Computed values

compound  space group  method  remark  net moment [μB/atom]
HgSO<sub>4</sub>  #31  r2SCAN+rVV10  -  0.00
Rb<sub>2</sub>Li<sub>2</sub>SiO<sub>4</sub>  #2  r2SCAN meta-GGA  -  0.00
LuNiB<sub>4</sub>  #65  DFT (PBE)  -  0.00
Sc<sub>2</sub>CI<sub>2</sub>  #166  optB86b-vdW  -  0.00
BaLaY<sub>2</sub>In<sub>4</sub>  #123  DFT (PBE)  -  0.00
Y2O3  R-3c  r2SCAN meta-GGA  -  0.00
Na<sub>3</sub>ErCl<sub>6</sub>  #14  r2SCAN+rVV10  4f moments left out  0.00
Mn5Si3-type Y<sub>5</sub>Si<sub>3</sub>  -  r2SCAN meta-GGA  -  0.00
Pt<sub>2</sub>Ga<sub>2</sub>Pb  #194  r2SCAN meta-GGA  -  0.00
TlAl(SO4)2  P-3  r2SCAN meta-GGA  -  0.00
BSe  #160  optB88-vdW  -  0.00
Cs<sub>2</sub>PtF<sub>6</sub>  #164  PBE0  -  0.00
Li2Y2Cu2P3  P-3m1  r2SCAN meta-GGA  -  0.00
Pb2LaF7  I4  r2SCAN meta-GGA  -  0.00
ScIr<sub>3</sub>C  #221  r2SCAN meta-GGA  -  0.00
MgIr<sub>5</sub>In<sub>2</sub>B<sub>2</sub>  #127  r2SCAN meta-GGA  -  0.00
Mg<sub>2</sub>PtO<sub>4</sub>  #74  r2SCAN meta-GGA  -  0.00
Na<sub>5</sub>CaDy<sub>3</sub>Cl<sub>16</sub>  #3  r2SCAN+rVV10  4f moments left out  0.00
CdZnTe<sub>2</sub>  #122  r2SCAN meta-GGA  -  0.00
AuCu3-type YIn<sub>3</sub>  #221  r2SCAN+rVV10  -  0.00
NbPt5Si  P4/mmm  DFT (PBEsol)  -  0.00
ThMnGe<sub>3</sub>  #107  r2SCAN meta-GGA  -  0.29
AlPa<sub>2</sub>GeTe<sub>2</sub>  #115  r2SCAN meta-GGA  -  0.00
Heusler Rh2CuSn  Fm-3m  r2SCAN meta-GGA  -  0.00